First-principles data

compound	case	functional	remark	result
amorphous SiO2 with 4.1 OH per nm²	Si atom (in C7H9O2Si; bonded to 2 O and C, and to O of the surface) of the adsorbed product of the step O-SiPh(OMe)2* + H2O → O-SiPh(OH)(OMe)* + MeOH (earlier: SiPh(OMe)3 binds at O-H and loses OMe as MeOH), coverage 0.69 per nm²	HSE06 ΔSCF on r2SCAN+rVV10 geometries	not checked against measurements; one small patch, and a learned potential made the glass; the surface is metastable, as it has a lower form; the product may have lower forms	core-level Si 2p3/2 binding-energy shift (relative to Si bonded to 3 O and C in gaseous SiPh(OMe)3) 0.89 eV
amorphous Al2O3 with 7.2 OH per nm²	reaction O-H* + MoCl5 → O-MoCl4* + HCl at a full inhibitor layer of butylphosphonic acid (bound by BuPO3H2 + OH* → PC4H10O3* + H2O; 5.4 per nm²), 1.11 nm² cell, gas at 10 Pa	transition-state theory on rev-vdW-DF2//r2SCAN+rVV10	not checked against measurements; from a constrained structure, not a true saddle; one patch of a glass that a learned potential made; the final products' energy is unknown; the reference layer relaxed to a lower form; the slab has a lower form; with estimated vibrations	log10 of the net turnover frequency in s⁻¹ at 250 °C, neglecting competing reactions -91.2; log10 of the net turnover frequency in s⁻¹ at 400 °C, neglecting competing reactions -71.4; log10 of the net turnover frequency in s⁻¹ at 550 °C, neglecting competing reactions -58.8
HfF4(100)	reaction Hf* + 4 F* + Zn(C2H5)2(g) → Hf vacancy + HfF3(C2H5)(g) + ZnF(C2H5)(g) at a top Hf atom (originally bonded to 6 F), 1.52 nm² cell	ωB97M-V//r2SCAN+rVV10	r2SCAN+rVV10 missed its lab check on which materials etch	energy of the overall reaction per atom removed 4.72 eV
monoclinic HfO2	substitutional Mg on the Hf site, spin magnetic moments of 2 and 1 μB in charge states +2 and +1, respectively	HISS	the same atoms are lower as another defect; such values missed their lab check	photon energy of vertical emission on electron capture at charge +2, if radiative 4.46 eV
aluminum-doped ZrO2 in the polar Pca2_1 phase, Al on 6.25% of cation sites with compensating V_O on 1.56% of O sites	(001) growth plane, 0% biaxial strain, disorder represented by a single quasi-random Zr30Al2O63 supercell	r2SCAN+rVV10	-	average Born effective charge of Al 3.37 e; average Born effective charge of Zr 5.33 e; average Born effective charge of O -2.64 e
gaseous Mo(acac)2	name: bis(acetylacetonato)molybdenum	ωB97M-V//ωB97X-D3(BJ)	a ground state's spin is unsure; spin-contaminated	energy of the relaxed, rearranged anion relative to the anion at the neutral geometry -0.36 eV
amorphous gallium-zinc oxide (1:5 Ga:Zn)	Zn atom (bonded to 4 O at 1.91 to 2.02 Å) (the 2nd highest in coupling of 3 such), quenched sample no. 1, free of defects	HSE06 on r2SCAN geometries	such values missed their lab check; a learned potential made the glass	electric quadrupole interaction constant C_Q(⁶⁷Zn) 24.1 MHz
InEt3 adsorbed on hydroxylated wurtzite ZnO(0001), with 5.6 bridging OH per nm²	adsorbed without dissociation, 0.92/nm²	r2SCAN+rVV10	the slab has an unscreened polarization field; at best metastable, as a reacted form is lower in r2SCAN+rVV10; a bond of the surface opens	adsorption-induced deformation energy of the surface 0.59 eV; adsorbate deformation energy 0.31 eV; interaction energy of the strained adsorbate and surface in the distortion/interaction analysis -2.73 eV; non-local dispersion part of the adsorption energy -0.65 eV
aqueous cleavage of the Si-O bond of Si(OH)2-O in the ring Si(OH)2O(SiH2O)3 (a cluster model of SiO2) by OH⁻	3 additional explicit water molecules, 1 M etchant, associative mechanism	LC-ωPBE-D3(BJ)/SMD//B3LYP-D4	this method missed its lab check	maximum Gibbs energy rise from the reactants or any minimum to a later transition state at 25 °C 69.5 kJ/mol; log₁₀(k_TST/s⁻¹) per bond (25 °C, [etchant] = 1 M) 0.6
gas-phase oxidative addition Rh(C2H4)(acac) + CH3CH2I → Rh(C2H4)(C2H5)(acac)I	acac: acetylacetonate	PW6B95-D3(BJ)//ωB97X-D3(BJ)	the same calculation in ωB97M-V missed its lab check on activation energies; backside and radical paths weren't searched	Δ‡H at 298 K (singlet PES, referenced to separated reactants) -31.3 kJ/mol
In-Ga-Zn oxide (amorphous, 3:1:1 metal atomic ratio)	H atom (neighbours In at 1.75 Å (which has 4 O), Ga at 1.83 Å (4 O); nearest O at 2.38 and 2.44 Å) at an O vacancy holding two H (charge 0; as two H on metals; the missing O was bonded to 1 In and 3 Zn; nearest metals Zn at 1.9 Å, Zn at 2.1 Å, In at 2.1 Å, Zn at 2.8 Å and Zn at 3.3 Å)	r2SCAN meta-GGA	such values missed their lab check, which had only other elements; a learned potential made the glass	²H C_Q 0.076 MHz; quadrupolar asymmetry 0.16
hexagonal SiC (4H, P6₃mc) containing 3.8×10²⁰ Ga atoms/cm³ in place of 0.781% of the Si atoms	periodic supercell, dopant charge state q = 0, h site next to 4 C, undoped r2SCAN cell parameters, site point group 3m, SOC not included	r2SCAN meta-GGA	not checked against measurements; another form is close in energy, and other methods may prefer it; the mass is rough, as the band is strongly mixed	ratio of doped to pristine band group velocity at the Fermi level, with supercell folding corrected for 0.97
first TS in the Si-O bond-breaking reaction of HF2⁻(aq) with the SiO2 model cluster Si(OSiH3)2F-OSiH3	3 further explicit waters, etchant at 1 mol/L, associative path; at this point: Si-F forms	B3LYP-D4/C-PCM	-	Si–O distance to the leaving group 1.619 Å; imag. freq. (abs. value) 96 1/cm; Si-F distance (forming bond) 2.373 Å; attack angle relative to the bond to the leaving group 81 deg
Ca3Hf2O7 in the Ruddlesden-Popper structure	(001) film at -2% biaxial strain, space group Cmc21, the ideal Ruddlesden-Popper cell's axes a ≤ b	DFT-LDA	not checked against measurements	average polar displacement of Hf along a 0.029 Å; site-averaged Hf polar displacement δ_b 0.029 Å; mean polar displacement Δ_Hf along c 0.000 Å; point-charge polarization with formal ionic charges 12.1 μC/cm²
hydroxylated monoclinic ZrO2(-111) (bridging OH density 4.5 nm⁻²)	band of the antisymmetric deformation of CH3 bonded to Si (6 modes per cell) at the reacting site after the step O-H* + SiMe3(NMe2) → O-SiMe3* + HNMe2, slab model with a cell area of 1.3 nm²	rev-vdW-DF2	not checked against measurements; the product may have lower forms	integrated IR absorption intensity per cell, polarised along the surface normal 5.8 km/mol
C_i at the asymmetric 86° GB (8 -9 1 5)/(4 -3 -1 -15), hcp Ru	site no. 2 of 84 in order of increasing energy from a machine-learning potential, 0.97 solutes per nm²	r2SCAN meta-GGA	-	closest C-Ru approach 1.98 Å; Bader charge q_B of the C impurity -0.79 e; volume of the C solute's Voronoi cell 9.4 Å³